Simulation summary

compound & case & method & remark & binding energy of the Ir 4f7/2 photoemission line (zero at the Fermi level, calibrated using one measured line) [eV] & Ir 4f7/2 BE shift from the substrate signal [eV] \\
\hline
bare Ir(111) slab & surface Ir atom (bonded to 9 Ir, and to Hf of the adsorbate; level with the adsorbate-free surface's top heavy atom; one of 3 alike) beside reacted HfI4 (split into HfI3 (on Ir) and I (on Ir)), at a coverage of 0.98/nm² & PBEsol ΔSCF on r2SCAN+rVV10 geometries & its lab check passed, but had no case like this; other products may be lower & 60.34 & -0.47 \\